First-principles data

1. Cd2 Mg2 S3 Se1 (R3̄m, no. 166): DFT-PBEsol harmonic average of the effective mass of holes over crystal directions 0.400 m_0